Computed values

1. CdNiPtTi (I4̄m2): MACE-MPA-0 (machine-learned potential) volume 15.4 Å³ per atom
2. AgAuCu₄ (Amm2), superlattice, 1/1 stacking: MACE-MPA-0 (machine-learned potential) shear modulus (Hill average) 37.05 GPa, Young's modulus (Hill average) 100.9 GPa, highest zone-centre vibration of the computed cell 191.8 cm⁻¹, Poisson's ratio (Hill average) 0.362, longitudinal speed of sound in a polycrystal 3.950 km/s, transverse speed of sound in a polycrystal 1.838 km/s
3. CoNiPt₂ (Pmmm), superlattice, 1/1 stacking: DFT (PBEsol) magnetic moment 0.81 μB per atom
4. A15 SiW₃: r2SCAN+D3(BJ)-ATM+SOC formation energy -0.05 eV per atom
5. TaWAs2 (Pmc21), 1 + 1 superlattice: HSE06 hybrid DFT theoretical band gap 0.00 eV
6. SrCaAg2As2 (P-3m1): DFT (PBEsol) volume 22.9 Å³ per atom
7. InNiTi (P6₃/mmc): DFT (PBEsol) volume 15.3 Å³ per atom
8. ClCrS, two-dimensional crystal, parallel-stacked bilayer, Cl on top of Cr: rVV10 largest spin moment on one atom 2.827 μB, binding energy of the two layers 0.301 J/m²
9. tetragonal GeP: SOGGA density of states within about 0.4 eV of the Fermi level 0.206 states/eV per atom
10. PbSnTe₂ (P6̄m2), superlattice, 4/4 stacking: r2SCAN meta-GGA theoretical band gap 0.00 eV
11. Au₂CuLa (Cmcm): HSE06 hybrid DFT density of states within about 0.4 eV of the Fermi level 0.388 states/eV per atom
12. ZnGa2S4 (P-42m): r2SCAN meta-GGA (remark: doubtful) hole mass (harmonic mean over directions) 0.549 m_e
13. CoGe₂MoNiPd (P4mm), superlattice, 2/2 stacking: DFT (PBEsol) formation energy -0.25 eV per atom
14. HfZrSn2S8 (P21/m), 2 + 2 superlattice: rev-vdW-DF2 reflectance at 589 nm 33.64 %, refractive index at 589 nm 3.406, extinction coefficient at 589 nm 1.057, refractive index at 193 nm 2.029, extinction coefficient at 193 nm 2.495
15. ordered Sn₀.₅Ge₀.₅O₂ (Cmmm): DD-RSH-CAM median energy of the optical transitions 13.22 eV
16. Co₂Fe₂NiPt (P6/mmm), superlattice, 2/2 stacking: DFT (PBEsol) density 11.64 g/cm³, mean distance to the nearest neighbour 2.366 Å, lattice constant a 4.010 Å, lattice constant c 9.905 Å, mean distance from Co to its 11 nearest neighbours 2.514 Å, mean distance from Fe to its 11 nearest neighbours 2.513 Å
17. CoInSn (P4/mbm), superlattice, 1/1 stacking: DFT-LDA (remark: doubtful: it includes the strain energy of another functional's geometry) formation energy -0.12 eV per atom
18. BaCaIr₄Sr₂ (Pm), superlattice, 2/2 stacking: mBEEF density of states within about 0.4 eV of the Fermi level 0.539 states/eV per atom
19. TiMoCu (P4/nmm): SevenNet-l3i5 (machine-learned potential) volume 14.9 Å³ per atom
20. CrCo2Ru (I-4m2): MACE-MPA-0 (machine-learned potential) bulk modulus 224 GPa
21. YGe2 (I41/amd): r2SCAN+SOC formation energy -0.58 eV per atom
22. AlNiPdTi (F4̄3m): DFT (PBEsol) volume 13.6 Å³ per atom
23. Fe2CoGe (F-43m): r2SCAN meta-GGA formation energy -0.12 eV per atom
24. CNRb (R3m): WC volume 21.1 Å³ per atom
25. CrGe₂MoO₄ (R3̄m), superlattice, 1/1 stacking: r2SCAN meta-GGA density 6.233 g/cm³, mean distance to the nearest neighbour 2.057 Å, lattice constant a 2.878 Å, lattice constant c 39.79 Å, mean distance from Mo to its 6 nearest neighbours 2.115 Å, mean distance from Cr to its 6 nearest neighbours 1.970 Å
26. Ti2TaNb (P21/m), 2 + 2 superlattice: r2SCAN meta-GGA density 8.728 g/cm³, mean distance to the nearest neighbour 2.796 Å, lattice constant a 8.904 Å, lattice constant b 3.357 Å, lattice constant c 9.411 Å, β of the conventional cell 90.10 °
27. BCrMo (P4/mbm), superlattice, 1/1 stacking: optB88-vdW density of states within about 0.4 eV of the Fermi level 0.779 states/eV per atom
28. CCrSnV (P3̄m1): r2SCAN meta-GGA (remark: doubtful) formation energy -0.19 eV per atom
29. LuCuSi (P63/mmc): rMS-RPBEl density of states within about 0.4 eV of the Fermi level 0.386 states/eV per atom
30. AlLaSe₂ (Pm): PET-OMAD-S (machine-learned potential) bulk modulus 55 GPa
31. Pt2Mo-type MoNi₂ (Immm): r2SCAN meta-GGA elastic Debye temperature 469.9 K
32. GeNb₅RuSi (Pmm2), superlattice, 1/1 stacking: r2SCAN meta-GGA density 8.597 g/cm³, mean distance to the nearest neighbour 2.580 Å, lattice constant a 5.050 Å, lattice constant b 5.062 Å, lattice constant c 5.034 Å, mean distance from Ge to its 12 nearest neighbours 2.827 Å